Computed values

According to r2SCAN shifted to the HSE06 gap, La2AgGaS5 in Cmc21 has a static index of refraction (electronic only) of 2.64, an ε_inf of 6.95, a real refractive index (589 nm) of 2.88, a long-wavelength Δn of 0.063, a birefringence Δn at 589 nm of 0.015 and a threshold energy for direct absorption of 1 per micrometer of 2.25 eV.
At the r2SCAN+rVV10 shifted to the HSE06 gap level, C8H7CoN3O2S2 in P-1 shows a static index of refraction (electronic only) of 1.80, an ε_inf of 3.23, a real refractive index (589 nm) of 1.84, a long-wavelength Δn of 0.331, a birefringence Δn at 589 nm of 0.361 and an Abbe's number of 26.